Simulation summary

(010)-oriented Rh6Zn5B surface in Immm, #71, 8.9 Å thick film
functional: r2SCAN+SOC
density of states within about 0.2 eV of the Fermi level: 0.568 states/eV per atom

Ti2CrMoC4 in P-1, neutral Ti vacancy, 32-atom cell
functional: PBEsol+DMFT
largest lasting moment of a d shell in the paramagnet: 0.804 μB
largest instantaneous moment of a d shell: 2.055 μB